DFT results

Crystal & Symmetry & System & Theory & Remark & Result \\
\hline
alpha-quartz GeO$_{2}$ & - & complex formed by interstitial H and Al on the Ge site, charge 0, C1 symmetry, local vibrational mode: the 2nd highest of 6, a bend or wag of H across its bond to O & r2SCAN & - & KE(defect H)/KE(mode) 0.90; modal KE fraction (O neighbour, 0.98 Å from defect H) 0.08; inclination to the c axis of the motion of the hydrogen atom in the defect 60 deg \\
Ge & - & complex formed by interstitial F and a substitutional Si atom, at the measured lattice, charge +1, C1 symmetry, local vibrational mode: the highest of 4, shared by the defect's Si and F & r2SCAN & - & KE(defect F)/KE(mode) 0.65; KE(defect Si)/KE(mode) 0.35; angle of the mode eigenvector to a ⟨111⟩ axis at the defect's fluorine atom 7 deg \\
C & Fd$\bar{3}$m & complex formed by a substitutional S atom and a substitutional S atom, charge 0, C2h but nearly D3d symmetry, local vibrational mode: the only one & r2SCAN & - & proportion of the vibrational mode's kinetic energy carried by one atom of the defect's sulfur pair 0.25; fractional contribution to the mode's kinetic energy from the defect's other sulfur atom 0.25; tilt of the oscillation direction away from ⟨111⟩ for the other S atom of the defect complex 1 deg \\
AlAs & - & C on the As site, charge -1, Td symmetry, local vibrational mode: the 2nd highest of 4, mostly of atoms other than the defect's C, 3-fold degenerate, in a phonon gap & r2SCAN & - & proportion of the vibrational mode's kinetic energy carried by an Al neighbour 2.03 Å away from the C of the defect (greatest share of 4 such neighbours) 0.15; fraction of the mode's kinetic energy on an Al atom 2.03 Å from the defect's C (2nd largest fraction among 4 such atoms) 0.14; kinetic energy distribution (KED) fraction for the 3rd most contributing of 4 Al atoms located 2.03 Å from the defect C 0.14; weight in the mode's kinetic energy distribution (KED) of a single Al at 2.03 Å from the defect C, 4th highest of 4 such atoms 0.13 \\
4H-SiC & P6$_{3}$mc & Be on the C site, 4H polytype, charge -1, C1 but nearly C3v symmetry, local vibrational mode: the only one, in a phonon gap & r2SCAN & - & KE(defect Be)/KE(mode) 0.20; squared amplitude of the normalised mass-weighted eigenvector on a nearby C atom (highest value among 3 such atoms) 0.12; squared amplitude of the normalized mass-weighted eigenvector on a Si atom 2.00 Å from the defect Be 0.09; fraction of the mode's kinetic energy on a nearby C atom (2nd largest contribution among 3 such atoms) 0.09; squared amplitude of the normalized mass-weighted eigenvector on a Si atom 2.01 Å from the defect Be 0.07; fraction of the mode's kinetic energy on a nearby C atom (3rd largest contribution among 3 such atoms) 0.07 \\
cubic Y$_{2}$O$_{3}$ & - & complex formed by Si on the Y site and Ge on the Y site, charge +2, C1 symmetry, local vibrational mode: the highest of 4 found about its light atoms, mainly a stretch of O-Si & r2SCAN & - & modal KE fraction (O neighbour, 1.66 Å from defect Si) 0.61; KE(defect Si)/KE(mode) 0.32; modal KE fraction (O neighbour, 1.69 Å from defect Si) 0.03; angle of the mode eigenvector to a ⟨111⟩ axis at the defect's silicon atom 21 deg \\
ZnO & - & complex formed by N on the O site and In on the Zn site, charge 0, C3v symmetry, local vibrational mode: the 2nd highest of 2, 2-fold degenerate & r2SCAN & - & KE(defect N)/KE(mode) 0.82; maximum kinetic energy distribution (KED) fraction among the 3 zinc atoms 1.93 Å from the defect's nitrogen 0.02; 2nd highest kinetic energy distribution (KED) fraction among the 3 zinc atoms 1.93 Å from the defect's nitrogen 0.02; 3rd largest fractional contribution to the mode kinetic energy among the 3 Zn neighbors 1.93 Å away from the N of the defect 0.02 \\
InP & - & complex formed by interstitial H and Si on the In site, charge 0, C3v symmetry, local vibrational mode: the 3rd highest of 7, 2-fold degenerate & r2SCAN & - & KE(defect Si)/KE(mode) 0.59; maximum kinetic energy distribution (KED) fraction among the 3 phosphorus atoms 2.31 Å from the defect's silicon 0.13; 2nd highest kinetic energy distribution (KED) fraction among the 3 phosphorus atoms 2.31 Å from the defect's silicon 0.13; 3rd largest fractional contribution to the mode kinetic energy among the 3 P neighbors 2.31 Å away from the Si of the defect 0.13 \\
GaN & - & complex formed by the N vacancy and B on the Ga site, charge +3, Cs symmetry, local vibrational mode: the 6th highest of 9, mostly of atoms other than the defect's B, in a phonon gap & r2SCAN & - & fractional contribution to the mode's kinetic energy from the larger contributor of 2 nitrogen atoms 1.52 Å from the defect's boron 0.40; mode kinetic energy fraction on N at 1.52 Å from the defect B atom (lower value of 2 such neighbors) 0.31; kinetic energy fraction of the mode localized on a N atom near the defect 0.06; modal KE fraction (N neighbour, 1.53 Å from defect B) 0.03; KE(defect B)/KE(mode) 0.03 \\
2H-MoS$_{2}$ & P6$_{3}$/mmc & complex formed by O on the S site and O on the S site, 2H polytype, at the measured lattice, charge 0, D3h symmetry, local vibrational mode: the 3rd highest of 4, shared by the defect's O and O, 2-fold degenerate & r2SCAN & may lie within the host's longitudinal optical band & proportion of the vibrational mode's kinetic energy carried by one atom of the defect's oxygen pair 0.42; fractional contribution to the mode's kinetic energy from the defect's other oxygen atom 0.41; maximum kinetic energy distribution (KED) fraction among the 3 molybdenum atoms 2.06 Å from the defect's oxygen 0.05; 2nd highest kinetic energy distribution (KED) fraction among the 3 molybdenum atoms 2.06 Å from the defect's oxygen 0.05; 3rd largest fractional contribution to the mode kinetic energy among the 3 Mo neighbors 2.06 Å away from the O of the defect 0.05 \\
Si & - & complex formed by interstitial C and a substitutional Sn atom, charge -1, Cs symmetry, local vibrational mode: the 2nd highest of 4 found about its light atoms & r2SCAN & the defect has a further local mode, which wasn't calculated & KE(defect C)/KE(mode) 0.74; squared amplitude of the normalized mass-weighted eigenvector on a Si atom 1.76 Å from the defect C 0.18; squared amplitude of the normalized mass-weighted eigenvector on a Si atom 1.79 Å from the defect C 0.07; angle of the mode eigenvector to a ⟨100⟩ axis at the defect's carbon atom 20 deg \\
AlN & - & complex formed by a N self-interstitial and Si on the Al site, charge 0, Cs symmetry, local vibrational mode: the 2nd highest of 2 & r2SCAN & may lie within the host's longitudinal optical band & squared amplitude of the normalized mass-weighted eigenvector on one N atom at a distance of 1.48 Å from the defect N 0.32; KE(defect N)/KE(mode) 0.23; KE(defect Si)/KE(mode) 0.15; inclination to the c axis of the motion of the nitrogen atom in the defect 39 deg \\